beta-Si<sub>3</sub>N<sub>4</sub>, phosphorus–oxygen complex (P<sub>Si</sub>–O<sub>i</sub>), Cs geometry, charge q = -1; r²SCAN; bond length O-P (at the defect) 1.489 Å; net spin moment 0 μB
dried a-SiO<sub>2</sub> with strained, exposed Si atoms and 1.4 free OH groups per nm², O atom (bonded to P, and to Si of the surface) of intact adsorbed BuPO3H2, adsorbate coverage of 0.69 per nm²; r²SCAN+rVV10 (remark: one small patch, and a learned potential made the glass; the surface is metastable, as it has a lower form; at best metastable, as a reacted form is lower); bond length O-P 1.54 Å; bond length O-Si (to the surface) 1.74 Å; height above the adsorbate-free surface's top heavy atom 0.0 Å
gaseous butylphosphonic acid (BuPO3H2), O atom (bonded to P), isolated gas-phase molecule; r²SCAN+rVV10; bond length O-P 1.47 Å